Computed values

* SrMgAgAu intermetallic (R3m): r2SCAN DOS at the Fermi level 0.43 per eV per atom
* Ca₃MgGa₂ intermetallic (P4/mmm): r2SCAN DOS at the Fermi level 0.53 per eV per atom